Simulation summary

* zirconium trialuminide [I4/mmm], antisite disorder, D0_23 structure, long-range order parameter S = 0.74 (1 = ordered, 0 = random): PBEsol root-mean-square displacement of the atoms from their lattice sites 0.13 Å, largest principal strain against the perfect crystal at equal volume (in any cell, uncertain by up to 2 points) 1.5 %
* gaseous (ethyldimethylamine)trihydridoaluminium (AlH3(NEtMe2)), Al atom (bonded to 3 H and N), free molecule: PBEsol ΔSCF on r²SCAN+rVV10 geometries (remark: its lab check passed, but lacked some of these elements; its calibration, in a metal, may not carry over) core-level Al 2p3/2 binding energy (from the vacuum level, calibrated to one measured line) 78.36 eV
* otherwise clean Al0.25Ga0.75N(10-10), reaction Mg(C5H5)2(g) + NH2* → NH(MgC5H5)* + C5H6(g) (exchange with a surface group; the two bonds swap partners) at a surface Ga atom, a neighbouring N bears H, 1.29 nm² cell: HSE06-D3(BJ)//r²SCAN+rVV10 (remark: not checked against measurements; a higher saddle may lie on the way; crowded by its periodic images; one random arrangement of the alloy; the saddle covers only a later part of the step) activation barrier (from the start of the path) 1.75 eV, transition-state energy (relative to the separated reactants) -2.07 eV, reverse barrier (from the adsorbed products) 0.64 eV
* MoO2I2 adsorbed on Mo(111): detailed balance with unit sticking on r²SCAN+rVV10//rev-vdW-DF2 (remark: the same calculation in rev-vdW-DF2 missed its lab check on binding energies; a bond is so stretched that an adsorbate may be little more than its pieces; some starts fell apart, so it may be short-lived) log10 of the desorption rate constant in s⁻¹ (200 °C) -66.3, log10 of the desorption rate constant in s⁻¹ (300 °C) -51.6, log10 of the desorption rate constant in s⁻¹ (400 °C) -41.2
* bare W(110) versus amorphous SiO2 with 4.1 OH per nm², initial uptake of (cyclopentadienyl)tris(dimethylamido)hafnium after the inhibitor bis(dimethylamino)dimethylsilane (100 Pa; a layer with a one-molecule gap in each cell wherever it stays), precursor at 10 Pa: transition-state theory on optB88-vdW//r²SCAN+rVV10 (no better than guessing on published processes) (remark: r2SCAN+rVV10 missed its lab check on sticking probabilities; first steps on ideal surfaces, not a film's selectivity; one patch of a glass that a learned potential made; the slab has a lower form; this approach missed its lab check on selectivity; uptake on SiO2 may be too high; uptake on W(110) may be too high) log10 of the uptake rate on W(110) over that on SiO2 (150 °C) 0.0, log10 of the uptake rate on W(110) over that on SiO2 (250 °C) 0.0, log10 of the uptake rate on W(110) over that on SiO2 (350 °C) -0.2
* cubic boron arsenide [F-43m], N_As center: HSE06 distance from the N atom to its nearest neighbour, B (charge 0) 1.72 Å, displacement of the N atom from the lattice site (charge 0) 0.02 Å, distance from the N atom to its nearest neighbour, B (charge -1) 1.54 Å, displacement of the N atom from the lattice site (charge -1) 0.50 Å
* WOCl₃* on Si-terminated t-WSi₂(112): r²SCAN+rVV10//rev-vdW-DF2 (remark: the same calculation in rev-vdW-DF2 missed its lab check; the surface itself rearranges; some starts fell apart, so it may be short-lived) adsorption energy (negative if bound) -3.30 eV, formation energy (against W(s), HCl(g), H2O(g) and H2(g)) -3.50 eV
* low-density amorphous InGaZnO₄ (5.24 g/cm³), In atom (bonded to 4 O at 1.99 to 2.14 Å), undefected host, quenched structure no. 3: r²SCAN with semicore states (remark: such values missed their lab check, which had only other elements; a learned potential made the glass) quadrupole coupling C_Q of ¹¹⁵In -315 MHz
* unsupported (011) nanosheet comprising 8 cationic layers of orthorhombic Pca21-ZrO₂, P ∥ c, 4 H₂O(ads) per face and 1 H⁺ transferred (+ face → − face) per 38 Å² cell: r²SCAN+rVV10 (remark: the same calculation in HSE06 missed its lab check; some molecules are loosely bound and turn easily; sensitive to the arrangement of H; the k-mesh can miss a band edge) ionisation energy (from the bulk band edge, polarization's positive face) 7.06 eV, ionisation energy (from the bulk band edge, polarization's negative face) 6.12 eV
* Sb-for-Sn substitution in suspended single-layer SnSe with puckered (phosphorene-like) structure: rev-vdW-DF2 (remark: one charge is never the lowest in HSE06 (negative U); such values missed their lab check) transition level above valence band (+1/0) 0.83 eV, transition level below conduction band (+1/0) 0.18 eV, transition level relative to the vacuum level (+1/0) -3.71 eV, transition level above valence band (0/-1) 0.72 eV, transition level below conduction band (0/-1) 0.30 eV, transition level relative to the vacuum level (0/-1) -3.82 eV
* adsorbed SiH₃Cl on clean TiN(100), associative (non-dissociative) adsorption at 0.86 nm⁻²: r²SCAN+rVV10 (remark: the program warned about an electronic state; at best metastable, as a reacted form is lower in r2SCAN+rVV10) shortest bond from adsorbate Si to surface N 1.98 Å, shortest bond from adsorbate H to surface Ti 1.96 Å, largest change in Si-Cl bond length on adsorption 0.118 Å, largest change in Si-H bond length on adsorption 0.059 Å
* amorphous mixed oxide of indium, gallium and zinc in the atomic proportions 2:1:2, In atom (bonded to 5 O; 3.64 Å from the defect) at interstitial H (charge -1; as H on metal; nearest metals Zn at 1.6 Å, Ga at 1.8 Å, In at 3.0 Å, Zn at 3.5 Å and In at 3.5 Å): r2SCAN (remark: such values missed their lab check, which had only other elements; a learned potential made the glass; usually not the lowest form at this charge; includes a lasting rearrangement of the glass) quadrupole coupling C_Q of ¹¹⁵In 286 MHz, field-gradient asymmetry η 0.39
* isolated slab of 6 cation layers cut parallel to the (-201) plane of β-Ga₂O₃ (space group C2/m), Miller indices referred to a 12.2 × 3.0 × 5.8 Å cell, 2×1 surface cell, 1 H₂O adsorbed per 45 Å² cell on each surface: one-shot HSE06 on r²SCAN+rVV10 orbitals and geometries (remark: not checked against measurements; sensitive to the arrangement of H) change in ionisation energy from the bare film (from the bulk band edge, mean of both faces) -0.54 eV
* single Bi atom on freestanding GaSe monolayer with one Se vacancy in the top Se layer, deposited from above, final relaxed position: r²SCAN+rVV10 (remark: this method missed its lab check) height above the sheet's mid-plane 2.97 Å
* amorphous Ga-Zn oxide (Ga:Zn = 1:1), Zn atom (bonded to 5 O at 1.93 to 2.40 Å), defect-free, quenched sample 1: HSE06 on r²SCAN geometries (remark: such values missed their lab check; a learned potential made the glass; the sign means little, as η is near 1) quadrupole coupling C_Q of ⁶⁷Zn 16.1 MHz
* gas-phase ligand exchange Rh(acac)(cod) + SiH2Cl2 → Rh(cod)Cl + SiH2ClOC(CH3)(CHC(CH3)(O)), acac: acetylacetonate, cod: 1,5-cyclooctadiene: transition-state theory with Eckart tunneling on PBE0-D3(BJ)//ωB97X-D3(BJ) (remark: not checked against measurements) log10 of the rate constant in cm³ molecule⁻¹ s⁻¹ (100 °C, high-pressure limit) -23.2, log10 of the rate constant in cm³ molecule⁻¹ s⁻¹ (200 °C, high-pressure limit) -21.6, log10 of the rate constant in cm³ molecule⁻¹ s⁻¹ (300 °C, high-pressure limit) -20.6, log10 of the rate constant in cm³ molecule⁻¹ s⁻¹ (400 °C, high-pressure limit) -19.8
* MnCl2(10-14), reaction Mn* + Cl* + CH4(g) → Mn(CH3)* + HCl(g) at a top Mn atom (originally bonded to 5 Cl), 1.58 nm² cell: ωB97M-V//r²SCAN+rVV10 (remark: not checked against measurements) reaction energy of the ligand's uptake 2.66 eV
* diamond (carbon), S_C center, neutral charge state: r²SCAN + T-matrix and Boltzmann transport (remark: this method missed its lab check; rough, as it's largely extrapolated to long waves) lattice thermal conductivity at 300 K (1e21 defects/cm³) 146 W/(m K)
* clean Ru(0001), reaction [C4H10O3P]H* + Hf(NMe2)4 → [C4H10O3P]Hf(NMe2)3* + HNMe2 (Hf(NMe2)4 = tetrakis(dimethylamido)hafnium) at a full inhibitor layer of butylphosphonic acid (bound by BuPO3H2 → PC4H10O3* + ½ H2; 5.7 per nm²), at a gas pressure of 10 Pa, in a 1.57 nm² simulation cell: transition-state theory on r²SCAN+rVV10 (remark: not checked against measurements; a lower path may exist; from a constrained structure, not a true saddle; the final products' energy is unknown; the reference layer relaxed to a lower form; with estimated vibrations) log10 of the net rate per site in s⁻¹, ignoring competing reactions (150 °C) -64.2, log10 of the net rate per site in s⁻¹, ignoring competing reactions (250 °C) -53.2, log10 of the net rate per site in s⁻¹, ignoring competing reactions (350 °C) -45.7
* isolated system of one neutral titanium atom and one neutral chromium atom, spin-polarized (unrestricted), lowest state found: scalar-relativistic r²SCAN expectation value of S² (0.2 Å apart) 2.00, expectation value of S² (0.25 Å apart) 2.01, expectation value of S² (0.3 Å apart) 2.01, expectation value of S² (0.35 Å apart) 2.01, expectation value of S² (0.4 Å apart) 2.01, expectation value of S² (0.45 Å apart) 2.01
* clean Cu(111), reaction [C5H4N]* + Ru(tmm)(CO)3 → [C5H4N]Ru(tmm)(CO)2* + CO (Ru(tmm)(CO)3 = tricarbonyl(trimethylenemethane)ruthenium) at a full inhibitor layer of pyridine (bound by pyridine → C5H4N* + ½ H2; 4.7 per nm²), at a gas pressure of 10 Pa, in a 1.48 nm² simulation cell: transition-state theory on rev-vdW-DF2//r²SCAN+rVV10 (remark: not checked against measurements; from a constrained structure, not a true saddle; with estimated vibrations) Arrhenius activation energy of the reaction from the adsorbed state (250 °C) 3.17 eV, log10 of the rate constant of the reaction from the adsorbed state in s⁻¹ (250 °C) -17.5, log10 of the reaction probability per collision (250 °C) -32.0
* initially bare anatase TiO2(101), after replacing 3.4 O per nm² by 2 Cl each, 1.16 nm² cell: rev-vdW-DF2//r²SCAN+rVV10 shift of the vacuum level from the unmodified surface (against the potential deep in the slab) 1.09 eV
* W-doped polar orthorhombic (Pca2_1) Hf₀.₅Zr₀.₅O₂ with W on 6.25% of the cation sites and compensating vacancies on 3.12% of the cation sites, mechanically free, single Zr₁₅Hf₁₄W₂O₆₄ SQS, monodomain, long axis as 1, polarization as 3, sign of P taken from the fluorite reference: LDA (remark: not checked against measurements) elastic constant C11 376 GPa, elastic constant C22 367 GPa, elastic constant C33 347 GPa, elastic constant C23 126 GPa, elastic constant C13 117 GPa, elastic constant C12 154 GPa
* one As-for-Si substitution 1.9 Å deep in TaSi₂(10-12) with Si termination: rev-vdW-DF2 (remark: this method missed its lab check on pure metals) substitution energy (As taken from gaseous AsH3 minus 3/2 H2, Si returned to solid Si) -0.50 eV, segregation energy (from the like site 4.2 Å deep, negative if this site is favored) -0.13 eV
* CuAu-ordered AlGaAs₂, Se_As center, atomically ordered alloy, each species in equilibrium with its pure elemental phase: r²SCAN with HSE06 band edges (remark: not checked against measurements) formation energy with Fermi level in mid gap -0.20 eV, most stable charge with Fermi level in mid gap 1 e
* Nb segregant at the coincidence interface between Cu(111) and β-Si₃N₄(0001), substitutional on Cu (0.2 Å from the interface plane, one solute per 0.50 nm²), 9:1 commensurate cells, misorientation 0°, Si₃N₄ strains -0.3% and -0.3%: r2SCAN (remark: not checked against measurements; an idealized interface, with no sites tried inside the Si3N4) segregation energy from a substitutional site in bulk Cu (negative if bound) -0.60 eV
* gas-phase reaction SnCl3(NMe2) → SnHCl3 + MeN=CH2: ωB97M-V//PBE0-D3(BJ) (remark: not checked against measurements) activation enthalpy at 298 K (one step) 246.2 kJ/mol, Gibbs energy of activation at 298 K and 1 bar (one step) 246 kJ/mol, Gibbs energy of activation at 500 K and 1 bar (one step) 246 kJ/mol, Gibbs energy of activation at 700 K and 1 bar (one step) 246 kJ/mol
* AlN in the flat-layer P6_3/mmc-type hexagonal structure (planarity imposed), 8.33% of cation sites occupied by In, epitaxially strained to the (0001) plane of the wurtzite phase at +2% biaxial strain, single Al₄₄In₄N₄₈ SQS: HSE06 on r²SCAN+rVV10 geometries (remark: not checked against measurements) highest filled level relative to the wurtzite film's (aligned at the anions) 1.07 eV, lowest empty level relative to the wurtzite film's (aligned at the anions) 0.76 eV
* amorphous In-Zn-O with In:Zn = 1:3, In atom (bonded to 6 O; 3.34 Å from the defect) at an O vacancy holding one H (charge -1; as H on metal; the missing O was bonded to 3 In and 1 Zn; nearest metals In at 1.7 Å, Zn at 2.0 Å, Zn at 2.2 Å, Zn at 2.7 Å and Zn at 3.0 Å): HSE06 on r²SCAN geometries (remark: such values missed their lab check, which had only other elements; a learned potential made the glass; it may ionize in a larger cell; metals trap two of the electrons, and in HSE06 such forms are almost never as stable as charge +1) quadrupole coupling C_Q of ¹¹⁵In 149 MHz
* Al₃Ni₂(0001) surface [P-3m1], D513 structure, 19.4 Å slab, relaxed in the 1×1 cell, cut between atomic planes 1.44 Å apart, with Al outermost on both sides: r2SCAN work function 4.3 eV
* monoclinic hafnium dioxide, S_O center, at the O site with 3 Hf neighbors (average distance 2.08 Å), spin moment 1 μB in the +1 charge state and 0 μB in the 0 charge state: DD-r²SCAN (remark: it has rearranged away from the named sites; one charge is never the lowest (negative U); such values missed their lab check) vertical emission energy if radiative (electron capture at charge +1) 3.13 eV, vertical photoionization energy (electron release from charge 0) 5.71 eV
* S at the fcc Ag Σ5 (210)[001] symmetric tilt GB, 1 solute atom per 0.75 nm²: r2SCAN (remark: this method missed its lab check) segregation energy from a substitutional site in bulk Ag (negative if bound) (most stable site) -0.57 eV